DFT results

Q: What does PBE+D3(BJ) give for a 2D sheet of SeTeW (two layers, parallel, Te over W) (remark: doubtful)?
A: The IP is 5.24 eV.

Task: estimate the revPBE+D3(BJ)+SOC result for a 2D sheet of CdI2 (cadmium iodide) (two layers, parallel, I over I).
Answer: IP 5.79 eV